Task: estimate the HSE06 hybrid DFT result for cubic CuSn2 [No. 225].
Answer: frequency of the lowest Γ-point optical mode (negative values denote imaginary frequencies) 106.8 cm-1

Task: estimate the PET-MAD-S 1.6 (machine-learned potential) result for tetragonal KTlH2F4 [No. 97].
Answer: frequency of the lowest Γ-point optical mode (negative values denote imaginary frequencies) 57.73 cm-1

Task: estimate the GGA-PBEsol result for hexagonal Ti2AlN [No. 194] (under uniaxial strain of -2% in the [1-100] direction).
Answer: frequency of the lowest Γ-point optical mode (negative values denote imaginary frequencies) 105.3 cm-1

Task: estimate the GGA-PBEsol result for CdZrPbO5 [P-1].
Answer: frequency of the lowest Γ-point optical mode (negative values denote imaginary frequencies) 56.68 cm-1